Calculated properties

wurtzite ZnS with Mg on 8.33% of the cation sites (stress-free, one quasi-random Zn44Mg4S48 cell, single domain) was studied in r2SCAN+rVV10, where its electronic (clamped-ion) part of the piezoelectric coefficient e33 equals -0.69 C/m2, its piezoelectric tensor component e33, internal-displacement contribution equals 0.95 C/m2 and its clamped-ion component C33 of the elastic tensor equals 181 GPa.
polar o-HfO2 with 12.5% of the cations replaced by Gd and 3.12% of the O sites left vacant as compensation (single-domain (111) epitaxial film at +2% in-plane biaxial strain, single Hf28Gd4O62 SQS, 1 ∥ long axis, 3 ∥ polarization defined relative to the fluorite phase) was studied in r2SCAN+rVV10 (remark: functionals disagree widely), where its electronic (clamped-ion) part of the piezoelectric coefficient e33 equals 0.47 C/m2 and its piezoelectric tensor component e33, internal-displacement contribution equals -1.40 C/m2.
Within r2SCAN+rVV10, wurtzite-structure AlN containing 12.5 at.% beryllium and 12.5 at.% titanium relative to total cations (fully relaxed, single Al36Be6Ti6N48 SQS, single domain) is found to have an electronic (clamped-ion) part of the piezoelectric coefficient e33 of -0.54 C/m2, a piezoelectric tensor component e33, internal-displacement contribution of 2.70 C/m2 and a clamped-ion component C33 of the elastic tensor of 441 GPa.
wurtzite-structure AlN containing 16.7 at.% magnesium and 16.7 at.% silicon relative to total cations ((0001) monodomain film, in-plane biaxial strain +2%, a single quasi-random Al32Mg8Si8N48 configuration) was studied in r2SCAN+rVV10, where its electronic (clamped-ion) part of the piezoelectric coefficient e33 equals -0.32 C/m2, its piezoelectric tensor component e33, internal-displacement contribution equals 2.18 C/m2 and its clamped-ion component C33 of the elastic tensor equals 429 GPa.